First-principles data

[HSE06 hybrid DFT] F on N's site with added H near the interface of Si3N4 on the polar faces of GaN, 1.2 Å deep in GaN, interface 1, Ga-face (0001) GaN/Si₃N₄ (remark: one site in one model; not checked against measurements): binding energy (positive if bound) relative to interstitial H 4.9 Å into the GaN (Fermi level at the CBM of GaN) = 1.30 eV